First-principles data

According to DFT (PBEsol), LuScAs₂O₈ (space group #119) has a bulk modulus B0 of 149 GPa.
According to DFT (PBEsol), ordered Hf₀.₅Zr₁.₅Au (space group #99) has a bulk modulus B0 of 135 GPa.
According to PET-OMat-S (machine-learned potential), ordered Hf₁.₅Ti₀.₅Pd (space group #99) has a bulk modulus B0 of 131 GPa.
According to DFT (PBEsol), LaCuAl2Ga (space group I4mm) has a bulk modulus B0 of 90 GPa.
At the PET-OMat-S (machine-learned potential) level, Rb3Sc2AlSb3H3 (space group R3) shows a bulk modulus B0 of 21 GPa.
According to DFT (PBEsol), CuPdAg₄ (space group #47) has a bulk modulus B0 of 138 GPa.
At the DFT (LDA) level, PbZnTe₂ (space group #156) shows a bulk modulus B0 of 27 GPa.
At the DFT (PBEsol) level, HfGe4SiN8 (space group R3m) shows a bulk modulus B0 of 222 GPa.
At the DFT (PBEsol) level, MgCaO2 (space group Pmmn) shows a bulk modulus B0 of 132 GPa.
According to DFT (PBEsol), AlB (space group #166) has a bulk modulus B0 of 143 GPa.
According to PET-OMAD-S (machine-learned potential), Au₂AgZn (space group #123) has a bulk modulus B0 of 132 GPa.
According to PET-OMat-S (machine-learned potential), Sr₂Fe₃O₅ (space group #65) has a bulk modulus B0 of 89 GPa.